Simulation summary

When Fm-3m Ag(110) on Pm-3m BaZrO3(100), fit 2 is calculated with r²SCAN+rVV10 with HSE06 band edges (remark: this method failed a lab check: a barrier's change between two metals on one substrate), the Schottky barrier Φ_n is 1.24 eV and the Schottky barrier Φ_p is 3.44 eV.